Computed values

With ωB97M-V/SMD//B3LYP-D4, we obtain for the intermediate (IM) on the aqueous-phase pathway for Sc–N bond breaking by H<sub>3</sub>PO<sub>4</sub> in the ScF<sub>2</sub>(H<sub>2</sub>O)-NHSc(OH)<sub>2</sub>(H<sub>2</sub>O) cluster model of ScN (3 further explicit waters, etchant at 1 mol/L, a path on which the metal first binds the new group; at this point: with the bond whole and a new group other than water on the metal) a Sc-N Wiberg bond order (bond to the leaving group) of 0.47, an intrinsic atomic orbital charge on the central Sc of 1.39 e and an intrinsic atomic orbital charge on the leaving N of -0.99 e.